Simulation summary

Task: estimate the rev-vdW-DF2 result for the reaction Cu(cyclo[CH2CH2CHCHCH2CHCHCH])(hfac)* → Cu(hfac)* + cyclo[CH2CH2CHCHCH2CHCHCH]* on Al/Cu-terminated θ-CuAl2(101) (hfac: hexafluoroacetylacetonate) (remark: this method missed its lab check; a bond is so stretched that an adsorbate may be little more than its pieces).
Answer: activation energy from the adsorbed reactant 0.29 eV

Q: What does optB88-vdW//rev-vdW-DF2 give for the elementary reaction AlH2(Cp)* → AlH2* + (Cp)* at the Al/Rh-terminated (110) face of RhAl (remark: the same calculation in rev-vdW-DF2 missed its lab check; an adsorbate's ring lies on the surface, and has nearly left its metal)?
A: The activation energy from the adsorbed reactant is 0.29 eV.